Simulation summary

[DFT-HSE06] gallium nitride (GaN), Cd at the Ga position adjacent to F at the N position, charge 0, spin 1/2, about C1 symmetry, nucleus: Ga with 4 N at 1.93 to 1.96 Å, 3.12 Å from the atom with the most spin (remark: this charge is never the stable one): ⁶⁹Ga quadrupolar coupling constant CQ = 3.06 MHz, asymmetry parameter η = 0.86, atomic spin population (Voronoi partitioning) = 0.010 electrons, spin-up minus spin-down s occupation in the atom's PAW sphere = 0.004 electrons, p-orbital spin population in the atom's PAW sphere = 0.004 electrons, d contribution to the site's PAW-sphere spin magnetisation = 0.002 electrons
[r2SCAN on HSE06 geometries] β-gallium oxide (space group C2/m), K at the Ga position, charge -1, spin 1/2, on the Ga site with 6 O at a mean 2.00 Å, about C1 symmetry, nucleus: Ga with 4 O at 1.81 to 1.91 Å, 1.91 Å from the atom with the most spin (remark: this charge is never the stable one): ⁶⁹Ga quadrupolar coupling constant CQ = 25.4 MHz, atomic spin population (Voronoi partitioning) = -0.005 electrons